Formula	System	Functional	Remark	ETS − EIS, with the adsorbed reactant as initial state [eV]
CH3CH2C(O)CHCCCH* → CH2CH2C(O)CHCCCH* + H* on Ir(100)	-	r²SCAN+rVV10//rev-vdW-DF2	the same calculation in rev-vdW-DF2 missed its lab check	0.33
the reaction Ni(acac)* → Ni* + acac* on Al-terminated NiAl(100)	acac: acetylacetonate	RPBE//rev-vdW-DF2	the saddle is mainly another motion than the bond's breaking	0.22
the reaction AlH3(N(CH3)3)* → AlH3* + N(CH3)3* on Mo(110) precovered with 2.9 (CH3)3CN per nm²	1.75 nm² cell	RPBE//rev-vdW-DF2	it may split as it lands; only an estimate, as no saddle converged	0.86
reaction Ru(cymene)(tmm)* → Ru(cymene)* + tmm* on Ru(0001) precovered with 5.0 H per nm²	1.59 nm² cell, cymene: p-cymene, tmm: trimethylenemethane	RPBE//rev-vdW-DF2	the search may have missed a lower arrangement of the layer; DFT didn't follow the whole path; the reactant is unbound in this method, so this means little	0.41